formula, theory, minimum atom–atom distance between film and substrate [Å], interface dipole Δ [eV]
I4/mcm V5Si3 (110)/P6_3mc PbI2 (0001) [4H polytype] stack, r2SCAN+rVV10, 2.73, -0.0359